Simulation summary

Al1 C1 Cr1 Ti1 [P-6m2] by LDA => D(E) averaged from about 0.2 eV below to about 0.2 eV above E_F 0.698 states/eV per atom
TaNbVW, (110) film, about 11 Å thick by PBEsol => D(E) averaged from about 0.2 eV below to about 0.2 eV above E_F 1.192 states/eV per atom
Ca1 Mg4 Pd2 [P4_2/mnm], (001)-oriented surface, 8.8 Å film by HSE06 (remark: doubtful) => D(E) averaged from about 0.2 eV below to about 0.2 eV above E_F 0.476 states/eV per atom
Cu1 Ga1 Mn1 [P-62m], (10-10)-oriented surface, 20.1 Å film by mBEEF => D(E) averaged from about 0.2 eV below to about 0.2 eV above E_F 0.490 states/eV per atom, spin polarization near E_F -35.69 %, largest atomic spin magnetic moment 4.033 Bohr magnetons
Mn4 Nb1 P2 [P4_2/mnm], (100)-oriented surface, 6.7 Å film by r2SCAN => D(E) averaged from about 0.2 eV below to about 0.2 eV above E_F 0.485 states/eV per atom, spin polarization near E_F -19.31 %, largest atomic spin magnetic moment 4.182 Bohr magnetons
Ge1 Si2 Ti6 [P-62m], (10-10)-oriented surface, 11.9 Å film by SG4 => D(E) averaged from about 0.2 eV below to about 0.2 eV above E_F 1.013 states/eV per atom
Ga4 Mg5 Zn1 [P4/mmm], (110)-oriented surface, 4.7 Å film by PBEsol => D(E) averaged from about 0.2 eV below to about 0.2 eV above E_F 0.373 states/eV per atom
TaMnCo2 [Fm-3m] by r2SCAN => D(E) averaged from about 0.2 eV below to about 0.2 eV above E_F 0.450 states/eV per atom, mean Fermi speed 3.755 10⁵ m/s, spin polarization near E_F 80.48 %, largest atomic spin magnetic moment 3.644 Bohr magnetons